Simulation summary

* gaseous [Y(SiMe3)3]2: PBE0-D3(BJ) dipole moment 0.22 D, HOMO energy -5.16 eV, calculated HOMO-LUMO gap 3.36 eV, zero-point energy 1749.0 kJ/mol, standard entropy at 298 K 1189 J/(mol K), harmonic wavenumber of the strongest infrared band 845 cm-1
* perfect crystal of CsCl-type IrAl, (111) planes pulled apart along their normal at 0 K, in-plane lattice constrained, no shear, smallest repeat cell with slip ruled out, positive for tension: r²SCAN normal stress (at 18% strain) 34.7 GPa, normal stress (at 21% strain) 35.8 GPa, normal stress (at 24% strain) 36.4 GPa, normal stress (at 27% strain) 36.6 GPa, normal stress (at 28.5% strain) 36.6 GPa, normal stress (at 29.25% strain) 36.6 GPa
* a single Cu adatom at a close-packed step of Ir(100): transition-state theory on RPBE with r²SCAN+rVV10's prefactor (remark: the same calculation in r2SCAN+rVV10 missed its lab check on barriers) rate per path of descending the step by a hop (25 °C) 0.89 s⁻¹, rate per path of descending the step by a hop (100 °C) 310 s⁻¹, rate per path of descending the step by a hop (250 °C) 240000 s⁻¹, rate per path of descending the step by a hop (400 °C) 9.7e+06 s⁻¹
* amorphous In-Ga-Zn-O (In:Ga:Zn = 2:2:1), O atom (of a hydroxyl; neighbours Zn at 1.98 Å (which has 4 O), In at 2.16 Å (5 O); H at 0.983 Å; 0.98 Å from the defect) at interstitial H (charge -1; as a hydroxyl; nearest metals In at 2.5 Å, Zn at 2.5 Å, In at 2.9 Å, Zn at 3.0 Å and In at 3.2 Å): HSE06 ΔSCF on r²SCAN geometries (remark: a learned potential made the glass; metals trap two of the electrons, and in HSE06 such forms are almost never as stable as charge +1; includes a lasting rearrangement of the glass; without the cell's charged background, about 0.2 eV higher per unit of positive charge) core-level O 1s binding-energy shift (relative to its element's mean in the defect-free film) 0.62 eV
* an O vacancy with added 2 H near the interface of amorphous Al2O3 on amorphous InGaZn4O7, 5.2 Å into the amorphous Al2O3 from interface 1: HISS (remark: one site in one model; a nearby site is lower; a lower state of another sort isn't counted; includes a wider rearrangement of the stack; a lower structure may be missing; not checked against measurements) binding energy (positive if bound) relative to 2 free H atoms (charge +2 before and after) 4.50 eV, binding energy (positive if bound) relative to 2 free H atoms (Fermi level at the CBM of amorphous InGaZn4O7) 4.50 eV
* α-cristobalite SiO2(101) with 4.9 Q³ silanols/nm², C atom (in C16H42N4Zr; bonded to 3 H and C; one of 8 alike) of reacted Zr(NEt2)4 (turned into C16H42N4Zr (with H2 from the slab, on O)), 0.61 nm⁻² coverage: r²SCAN+rVV10 (remark: other products may be lower) bond length C-H 1.09 Å, bond length C-C 1.52 Å, height above the adsorbate-free surface's top heavy atom 3.3 Å
* adsorbed HCN on Si-terminated C54-TiSi2(111): detailed balance with unit sticking on RPBE//rev-vdW-DF2 (remark: the same calculation in rev-vdW-DF2 missed its lab check on binding energies) log10 of the desorption rate constant in s⁻¹ (200 °C) 9.9, log10 of the desorption rate constant in s⁻¹ (300 °C) 11.2, log10 of the desorption rate constant in s⁻¹ (400 °C) 12.1
* zincite (ZnO), V_Zn-Cu_Zn associate, charge +1, spin 2, about C1 symmetry, nucleus: Cu with 4 O at 1.82 to 1.94 Å, part of the defect and with the most spin: HSE06 (remark: transition-metal guests' couplings missed their lab check; the ground state is unsure; sensitive to the k-mesh; much of the isotropic part may be the PAW potential's error; the orbital term is left out, and may be large) isotropic ⁶³Cu hyperfine coupling a -126 MHz
* fcc Cu(111) / 4 atomic planes of fcc Al(111) / fcc Cu(111) junction, bottom-up layer order, 9:7:9 surface meshes in the common cell, largest strain 1%, in-plane misorientation of close-packed rows 19° between layers 1 and 2 and 19° between layers 2 and 3, crystal axes of the two leads aligned: PBEsol (remark: the same calculation in r2SCAN missed its lab check; an idealized interface) work of adhesion (between the Al and the upper Cu) 2.70 J/m²
* Rh (Fm-3m), free-standing 1.76 nm thick (111) film, 8 atomic layers, with 8 F atoms/nm² adsorbed in an ordered layer on the top face: r²SCAN (remark: not checked against measurements; for the clean film: the relaxation wasn't fully converged; for the clean film: magnetic here, unlike the bulk, perhaps spuriously) adsorption energy per F atom (against ½ F2, negative if bound, without zero-point energy) -2.64 eV
* Ga2O3 (C2/m), β-gallia-type structure, axes b < c < a, β = 104°, in uniaxial strain normal to (100), lateral lattice held: HSE06 on r²SCAN geometries (remark: past the first instability in r2SCAN; on a coarse k-mesh that may miss the band edges) band gap (at r2SCAN's highest stress) 3.41 eV
* amorphous form of GaF3, reaction Ga(acac)2* + F* → Ga vacancy + GaF(acac)2(g) at a top Ga atom (originally bonded to 5 F), A = 1.39 nm² per surface cell: r²SCAN+rVV10 (remark: not checked against measurements; a state may be metastable; one site of one small amorphous model) desorption energy of the etch product 3.26 eV
* cubic Mo (No. 229), step edge parallel to [1-10] between (110) terraces, non-reconstructed, one atomic layer in height: LDA on rescaled PBEsol geometries (remark: not checked against measurements; not resolved from the numerical error) step-step repulsion coefficient A (in an energy per length of A/w² for terraces of width w) -288 meV Å
* amorphous HfO2 with 6.7 OH/nm², reaction [C4H9O3P]H* + Ru(EtCp)2 → [C4H9O3P]Ru(EtCp)* + EtCpH (Ru(EtCp)2 = bis(ethylcyclopentadienyl)ruthenium) at a full inhibitor layer of butylphosphonic acid (bound by BuPO3H2 + OH* → PC4H10O3* + H2O; 3.3 per nm²), less one molecule per cell,, slab cell with a surface area of 1.19 nm²: HSE06-D3(BJ)//r²SCAN+rVV10 (remark: not checked against measurements; from a constrained structure, not a true saddle; one patch of a glass that a learned potential made) transition-state energy (relative to the separated reactants) 1.71 eV, activation barrier (from the adsorbed state) 3.07 eV
* dissociation of gaseous CoF(NH2) into CoF and NH2: B2GP-PLYP-D3(BJ)//ωB97X-D3(BJ) (remark: not checked against measurements; a ground state's spin is unsure) bond dissociation energy at 0 K 3.68 eV
* Si(NH2)2F-NHSiH3 + H2SO4 reaction in water (Si–N bond breaking, silicon nitride cluster model), 3 additional explicit water molecules, 1 M preassociated etchant, associative pathway: PBE0-D3(BJ)/SMD//B3LYP-D4 (remark: this method missed its lab check; the change with temperature is unreliable; probably overstates the barrier, as another protonated group would leave first; ωB97M-V's Si-N barriers are far below those from measured etch rates) log10 of the Eyring rate per bond in s⁻¹ (80 °C, 1 mol/L of preassociated etchant) 7.4, log10 of the Eyring rate per bond in s⁻¹ (160 °C, 1 mol/L of preassociated etchant) 8.7
* rutile SnO2 (P42/mnm), interstitial Al: DD-RSH-CAM + a hydrogenic model with r²SCAN's band mass (remark: a lower state may be missing; the host's gap may be too wide; this method missed its lab check) transition level above valence band (+3/+2) 3.92 eV, transition level below conduction band (+3/+2) 0.22 eV, transition level above valence band (+2/+1) 4.04 eV, transition level below conduction band (+2/+1) 0.10 eV, transition level above valence band (+1/0) 4.12 eV, transition level below conduction band (+1/0) 0.03 eV
* monoclinic ZnGaInO4 (No. 10), V_O-Li_Zn associate, Ga and Zn ordered in rows, charge 0, spin 1/2, on the O site with 3 In and 1 Zn at a mean 2.12 Å, about Cs symmetry, nucleus: Ga with 5 O at 1.86 to 2.14 Å, 3.61 Å from the atom with the most spin, mean of 2 alike: r²SCAN on HSE06 geometries (remark: this charge is never the stable one; the isotropic part lacks core polarization; in a test radical the isotropic part was over 25% off the all-electron value) isotropic ⁶⁹Ga hyperfine coupling a 69.9 MHz, axial ⁶⁹Ga hyperfine coupling b (A∥ = a + 2b) 1.49 MHz
* dissociation of SiBrI2 into SiBrI and I in the gas phase: ωB97M-V//ωB97X-D3(BJ) (remark: not checked against measurements) bond dissociation energy at 0 K 1.32 eV
* hexafluorobutadiene adsorbed on bare anatase TiO2(101), coverage 0.86 per nm², reacted: 2 of its F on 1 Ti, rearranged, and in the adsorbate 1 C-C bond formed: rev-vdW-DF2//r²SCAN+rVV10 (remark: not checked against measurements; other products may be lower) reactive adsorption energy from the gas (negative if exothermic) -0.82 eV
* a free-standing (201) film of 7 cation layers cut from antipolar orthorhombic (Pbca) ZrO2, indexed on a 10.1 × 5.3 × 5.1 Å cell, bare: r²SCAN+rVV10 (remark: not checked against measurements) surface energy (mean of both faces) 1.75 J/m2, energy relative to the bulk monoclinic (P21/c) phase 607.7 meV per cation, energy of the crystal that it was cut from relative to the bulk monoclinic (P21/c) phase 21.0 meV per cation, magnitude of the difference between its faces' vacuum levels 0.00 eV
* cubic Al2Pt (No. 225), V_Al: PBEsol (remark: the same calculation in r2SCAN missed its lab check on diffusion in compounds) effective formation energy (stoichiometric crystal at 300 °C) 2.18 eV
* the gas-phase reaction InCl2(StBu) → InCl2 + StBu: ωB97M(2)//PBE0-D3(BJ) (remark: not checked against measurements) bond dissociation enthalpy at 298 K 287.0 kJ/mol
* the gas-phase dissociative ionization e⁻ + SiMe(OEt) → Si(OEt) + CH3⁺ + 2 e⁻: B2GP-PLYP-D3(BJ)//ωB97X-D3(BJ) (remark: not checked against measurements) thermochemical threshold energy at 0 K 12.82 eV
* 180° domain wall on (100) in tetragonal BaTiO3 containing an O vacancy, SrTiO3-clamped a and b axes, net charge +2 on the defect, crystal coordinates (0, 0.5, 0.5) in the non-polar parent cell, defect density on the wall 1 per 65 Å²: r²SCAN+rVV10 (remark: not checked against measurements; uncorrected for its images' field, which can attract the wall) binding energy to the wall (positive if they attract) 0.040 eV, size of its energy difference between the two domains 0.000 eV
* bare α-Al2O3(0001), O atom (bonded to C, and to Al of the surface) of intact adsorbed acetic acid, coverage 0.73 per nm²: HSE06 ΔSCF on r²SCAN+rVV10 geometries (remark: at best metastable, as a reacted form is lower; less sure, as electrons probably drifted into a level that the hole pulls down) core-level O 1s binding energy (from the vacuum level of the adsorbate-free surface, calibrated to one measured line) 539.33 eV, core-level O 1s binding-energy shift (relative to the substrate's own line) 4.10 eV
* first transition state in the aqueous cleavage of the Si-F bond of Si(OH)3-F by HO2⁻ (keeping its O-O bond), 3 further explicit waters, etchant at 1 mol/L, associative path; at this point: Si-O forms: B3LYP-D4/C-PCM Si-F distance (bond to the leaving group) 1.645 Å, magnitude of the imaginary frequency 45 cm-1, Si-O distance (forming bond) 2.412 Å, angle between the forming bond and the bond to the leaving group 178 degrees
* clean (0001) surface of ruthenium, dicarbonyl(cyclopentadienyl)cobalt adsorbed on a full inhibitor layer of bis(dimethylamino)dimethylsilane (bound by SiMe2(NMe2)2 → SiC6H17N2* + ½ H2; 1.9 per nm²), less one molecule per cell,, slab cell with a surface area of 1.57 nm²: transition-state theory on r²SCAN+rVV10 (remark: not checked against measurements; with estimated vibrations) Arrhenius activation energy of molecular desorption (250 °C) 3.45 eV, log10 of the prefactor of molecular desorption in s⁻¹ (250 °C) 18.6, log10 of the rate constant of molecular desorption in s⁻¹ (150 °C) -22.5, log10 of the rate constant of molecular desorption in s⁻¹ (250 °C) -14.6, log10 of the rate constant of molecular desorption in s⁻¹ (350 °C) -9.3
* the gas-phase dissociative ionization e⁻ + Sc(SH)3 → Sc(SH)2 + SH⁺ + 2 e⁻: CCSD(T)//ωB97X-D3(BJ) (remark: not checked against measurements) thermochemical threshold energy at 0 K 14.41 eV
* phosphorus–calcium neutral-atom pair in isolation, lowest state identified, spin-unrestricted SCF: scalar-relativistic r²SCAN expectation value of S² (1.6 Å apart) 0.76, expectation value of S² (1.8 Å apart) 0.76, expectation value of S² (2 Å apart) 0.76, expectation value of S² (2.2 Å apart) 0.85
* amorphous In-Ga-Zn-O (In:Ga:Zn = 2:1:2), O atom (bonded to 2 In and 1 Ga; 3.25 Å from the defect) at an O vacancy holding one H (charge +1; as H on metal; the missing O was bonded to 2 In, 1 Ga and 1 Zn; nearest metals Zn at 1.9 Å, In at 2.2 Å, Ga at 2.4 Å, In at 2.6 Å and Zn at 3.1 Å): r²SCAN (remark: not checked against measurements; a learned potential made the glass; without the cell's charged background, about 0.2 eV higher per unit of positive charge; with the core hole its sign may differ) initial-state O 1s binding-energy shift (relative to its element's mean in the defect-free film) -0.35 eV, initial-state O 1s binding-energy shift (relative to the same atom without the defect) 0.10 eV
* wurtzite AlN, O_N-O_N associate, ground-state structure at each charge state q: HSE06 (remark: not checked against measurements) lowest principal value of the elastic dipole (positive if it expands the crystal) (charge -2, Fermi level at the valence band top) -1.3 eV, middle principal value of the elastic dipole (positive if it expands the crystal) (charge -2, Fermi level at the valence band top) 21.6 eV, highest principal value of the elastic dipole (positive if it expands the crystal) (charge -2, Fermi level at the valence band top) 22.9 eV